Simulation summary

Q: What does r²SCAN give for intermetallic TaZn₂Al₅ (C2/m, #12) (remark: elastically unstable)?
A: The elastic constant (C44) is -41.1 GPa, the elastic constant (C55) is 54.0 GPa, the elastic constant (C66) is 44.0 GPa, the elastic constant (C15) is -38.9 GPa, the elastic constant (C25) is -0.9 GPa and the elastic constant (C35) is -20.0 GPa.

Q: What does r²SCAN give for FeMo3S4 (P-1)?
A: The elastic constant (C44) is 45.5 GPa, the elastic constant (C55) is 40.8 GPa, the elastic constant (C66) is 33.2 GPa, the elastic constant (C14) is 3.4 GPa, the elastic constant (C15) is 30.9 GPa and the elastic constant (C16) is -3.4 GPa.

Q: What does r²SCAN give for intermetallic MnRh₄Zn₃ (Pmmm, #47)?
A: The elastic constant (C44) is 52.7 GPa, the elastic constant (C55) is 117 GPa and the elastic constant (C66) is 117 GPa.

Task: estimate the r²SCAN result for intermetallic ZrPd₆In (P4/mmm, #123).
Answer: elastic constant (C11) 242 GPa, elastic constant (C12) 136 GPa, elastic constant (C13) 136 GPa, elastic constant (C33) 237 GPa, elastic constant (C44) 89.1 GPa and elastic constant (C66) 87.7 GPa

Task: estimate the r²SCAN result for La₆RhGe₂S₁₄ (P1, #1).
Answer: elastic constant (C11) 92.5 GPa, elastic constant (C12) 44.6 GPa, elastic constant (C13) 44.9 GPa, elastic constant (C22) 104 GPa, elastic constant (C23) 41.4 GPa and elastic constant (C33) 107 GPa

Task: estimate the r²SCAN result for intermetallic BaMg₄Ga₂ (Cmmm, #65).
Answer: elastic constant (C11) 79.8 GPa, elastic constant (C12) 29.5 GPa, elastic constant (C13) 15.5 GPa, elastic constant (C22) 53.2 GPa, elastic constant (C23) 30.1 GPa and elastic constant (C33) 79.1 GPa

Q: What does r²SCAN give for In₂O(PO₄) (P-1, #2)?
A: The elastic constant (C45) is 5.7 GPa, the elastic constant (C46) is -5.9 GPa and the elastic constant (C56) is 9.4 GPa.

Q: What does r²SCAN give for Ag9In4 (P-43m)?
A: The elastic constant (C11) is 142 GPa, the elastic constant (C12) is 62.0 GPa and the elastic constant (C44) is 36.9 GPa.

Q: What does r2SCAN+U give for the zirconium vanadium oxide Zr₁₅VO₃₂ (P1, #1)?
A: The elastic constant (C44) is 82.9 GPa, the elastic constant (C55) is 78.9 GPa, the elastic constant (C66) is 115 GPa, the elastic constant (C14) is -2.8 GPa, the elastic constant (C15) is 6.1 GPa and the elastic constant (C16) is -2.6 GPa.

Task: estimate the r2SCAN+rVV10 result for C₁₄H₁₂O₄ (P-1, #2).
Answer: elastic constant (C44) 18.2 GPa, elastic constant (C55) 9.2 GPa, elastic constant (C66) 7.3 GPa, elastic constant (C14) 0.2 GPa, elastic constant (C15) 4.8 GPa and elastic constant (C16) -2.2 GPa

Task: estimate the r²SCAN result for the manganese zirconium sulfide MnZr₂S₄ (Cm, #8).
Answer: elastic constant (C44) 41.3 GPa, elastic constant (C55) 27.4 GPa, elastic constant (C66) 15.8 GPa, elastic constant (C15) -1.3 GPa, elastic constant (C25) 1.9 GPa and elastic constant (C35) -18.6 GPa

Q: What does r2SCAN+rVV10 give for AgBi₂SbS₆ (R3, #146)?
A: The elastic constant (C11) is 87.4 GPa, the elastic constant (C12) is 64.8 GPa, the elastic constant (C13) is 30.2 GPa, the elastic constant (C33) is 43.0 GPa, the elastic constant (C44) is 14.5 GPa and the elastic constant (C14) is -0.4 GPa.

Q: What does r²SCAN give for La2NiAgZn (P21/m)?
A: The elastic constant (C11) is 59.7 GPa, the elastic constant (C12) is 47.2 GPa, the elastic constant (C13) is 44.2 GPa, the elastic constant (C22) is 80.0 GPa, the elastic constant (C23) is 48.7 GPa and the elastic constant (C33) is 68.5 GPa.

Task: estimate the r2SCAN+U result for Ni₂MnGeO₆ (R3, #146).
Answer: elastic constant (C11) 390 GPa, elastic constant (C12) 153 GPa, elastic constant (C13) 138 GPa, elastic constant (C33) 338 GPa, elastic constant (C44) 120 GPa and elastic constant (C14) 5.9 GPa

Q: What does r²SCAN give for PbCuVO₄(OH) (Pnma, #62)?
A: The elastic constant (C11) is 100 GPa, the elastic constant (C12) is 56.6 GPa, the elastic constant (C13) is 50.5 GPa, the elastic constant (C22) is 120 GPa, the elastic constant (C23) is 63.7 GPa and the elastic constant (C33) is 194 GPa.

Task: estimate the r²SCAN result for intermetallic Cr₂Rh₉Cu (P4/mmm, #123).
Answer: elastic constant (C11) 362 GPa, elastic constant (C12) 182 GPa, elastic constant (C13) 177 GPa, elastic constant (C33) 362 GPa, elastic constant (C44) 168 GPa and elastic constant (C66) 172 GPa